At the r²SCAN level, a perfect crystal of fcc Cu (pulled normal to (410) at 0 K with the lateral lattice held and no shear, in its smallest cell, which allows no slip, tension positive) shows a normal stress σ at a strain of 33.75% of 25.0 GPa, a normal stress σ at a strain of 34.5% of 24.9 GPa, a normal stress σ at a strain of 36% of 24.8 GPa, a normal stress σ at a strain of 39% of 24.5 GPa and a normal stress σ at a strain of 42% of 24.0 GPa. According to GGA-PBEsol, a perfect crystal of hcp Ru (tension normal to (303̄1) at 0 K, lateral lattice fixed, no shear, smallest cell so no slip is possible, tensile stress positive) has a normal stress σ at a strain of 18% of 51.6 GPa, a normal stress σ at a strain of 21% of 51.8 GPa, a normal stress σ at a strain of 21.75% of 51.6 GPa, a normal stress σ at a strain of 22.5% of 51.4 GPa, a normal stress σ at a strain of 24% of 50.6 GPa and a normal stress σ at a strain of 27% of 48.2 GPa. At the GGA-PBEsol level, a perfect crystal of fluorite NiSi2 (pulled normal to (111) at 0 K with the lateral lattice held and no shear, in its smallest cell, which allows no slip, tension positive) shows a normal stress σ at a strain of 18% of 24.8 GPa, a normal stress σ at a strain of 21% of 26.2 GPa, a normal stress σ at a strain of 24% of 27.7 GPa, a normal stress σ at a strain of 27% of 29.0 GPa, a normal stress σ at a strain of 30% of 29.9 GPa and a normal stress σ at a strain of 33% of 30.6 GPa.